First-principles data

| Compound | Symmetry | Method | Rb 4p PDOS per atom integrated over occupied states | VBM-referenced center of mass of the occupied Rb 4p partial DOS [eV] | Ag 4d PDOS per atom integrated over occupied states | VBM-referenced center of mass of the occupied Ag 4d partial DOS [eV] | Mn 3d PDOS per atom integrated over occupied states | VBM-referenced center of mass of the occupied Mn 3d partial DOS [eV] |
|---|---|---|---|---|---|---|---|---|
| Rb2AgMnS4 | Fddd | r²SCAN+rVV10 | 6.0 | -10.93 | 9.6 | -4.21 | 5.4 | -3.22 |